Computed values

TASK predicts that a silicon vacancy near the interface of HfO2/SiO2 on the (110) surface of Si (0.6 Å into the Si from interface 4, the lower (110) face of Si against SiO2, at a site bonded to 1 O + 3 Si) (remark: one site in one model; shallow levels aren't counted; the defect moves or rebonds away from this site; includes a wider rearrangement of the stack) has a stable charge across the gap of Si of 0.00 e.
TASK gives O interstitial near the Si(001) interface with Si2N2O (0.3 Å into Si from interface 2, 2 Si bonds at q = 0, 2 Si bonds at q = -2) (remark: one site in one model; shallow levels aren't counted) a stable charge across the gap of Si of 0.00 e.